First-principles data

gaseous HfH3(SH) (name: trihydrido(sulfanyl)hafnium) was studied in binary-encounter-Bethe (BEB) theory on G0W0 levels//ωB97X-D3(BJ) (remark: not checked against measurements), where its electron-impact total ionization cross section (TICS) at 100 eV equals 9.69 Å², its electron-impact total ionization cross section (TICS) at 200 eV equals 7.27 Å², its electron-impact total ionization cross section (TICS) at 500 eV equals 4.10 Å² and its electron-impact total ionization cross section (TICS) at 1000 eV equals 2.45 Å². gaseous MoSCl4 (name: tetrachlorosulfidomolybdenum) was studied in binary-encounter-Bethe (BEB) theory on G0W0 levels//ωB97X-D3(BJ) (remark: not checked against measurements), where its electron-impact total ionization cross section (TICS) at 100 eV equals 21.2 Å², its electron-impact total ionization cross section (TICS) at 200 eV equals 16.3 Å², its electron-impact total ionization cross section (TICS) at 500 eV equals 9.34 Å² and its electron-impact total ionization cross section (TICS) at 1000 eV equals 5.60 Å². Within binary-encounter-Bethe (BEB) theory on G0W0 levels//ωB97X-D3(BJ), gaseous CCl2 (name: dichloromethylene) (remark: not checked against measurements) is found to have an electron-impact total ionization cross section (TICS) at 100 eV of 8.22 Å², an electron-impact total ionization cross section (TICS) at 200 eV of 6.38 Å², an electron-impact total ionization cross section (TICS) at 500 eV of 3.67 Å² and an electron-impact total ionization cross section (TICS) at 1000 eV of 2.21 Å². gaseous TeCl4 (name: tellurium tetrachloride) was studied in binary-encounter-Bethe (BEB) theory on G0W0 levels//ωB97X-D3(BJ) (remark: not checked against measurements), where its electron-impact total ionization cross section (TICS) at 100 eV equals 17.4 Å², its electron-impact total ionization cross section (TICS) at 200 eV equals 13.2 Å², its electron-impact total ionization cross section (TICS) at 500 eV equals 7.44 Å² and its electron-impact total ionization cross section (TICS) at 1000 eV equals 4.43 Å².